compound  space group  method  remark  theoretical energy band gap [eV]
ordered Cs$_{0.5}$Na$_{0.5}$Ge  P2$_1$/c, no. 14  HSE06  -  1.55
C$_{13}$H$_{17}$NO$_3$S$_3$  P$\bar{1}$, no. 2  r2SCAN+rVV10  -  2.59
NaAuF$_6$  R$\bar{3}$, no. 148  HSE06  -  4.54
HfZr$_2$Ni$_4$Bi$_2$Sb$_2$  I$\bar{4}$2m, no. 121  HSE06  -  0.52
Eu$_2$GaO$_3$F  P4/nmm, no. 129  HSE06  -  1.42
RbKMgH$_4$  Cmcm, no. 63  HSE06  -  4.38
Ba$_6$RhAu$_2$In  R3, no. 146  r²SCAN  -  0.00
Rb3NdTm2Se6  C2/m  HSE06  4f levels left out  2.71
C$_{30}$H$_{36}$B$_2$O$_4$  P$\bar{1}$, no. 2  HSE06  -  3.93
Rb$_6$Mn$_3$Cl$_{14}$  P3, no. 143  HSE06  -  1.23
Rb$_3$PbCl$_5$  Pnma, no. 62  HSE06  -  5.42
Cd$_3$UO$_6$  R$\bar{3}$, no. 148  HSE06  -  3.64
K$_3$Np(PO$_4$)$_2$  P2$_1$/m, no. 11  HSE06  -  3.92
K$_2$NaFeH$_6$  C2/c, no. 15  r²SCAN  -  1.37
SrVAsO$_6$  P$\bar{3}$1c, no. 163  HSE06  -  3.15
Fr$_3$NaCl$_4$  Amm2, no. 38  HSE06  -  5.62